Computed values

Hf₂ZrC₂N (P3̄m1, trigonal)
functional: MACE-MPA-0 (machine-learned potential)
ΔHf: -1.30 eV atom⁻¹

ZrZn₃ (Fm3̄m, cubic)
functional: DFT (PBE)
mean density of states in a window of roughly ±0.2 eV centred on EF: 0.332 states/eV per atom
Fermi-surface average of vF: 5.161 10⁵ m/s
arithmetic mean of the Voigt and Reuss shear moduli: 28.99 GPa
Hill-averaged Young's modulus: 79.12 GPa
Voigt-Reuss-Hill Poisson ratio ν_VRH: 0.364
longitudinal wave speed cL in a polycrystal: 4.331 km s⁻¹

IrCoNiSi6 (I4mm)
functional: MACE-MPA-0 (machine-learned potential)
ΔHf: -0.46 eV atom⁻¹

Mg₆GaSb (P6̄m2, hexagonal)
functional: LDA+SOC
computed energy gap: 0.00 eV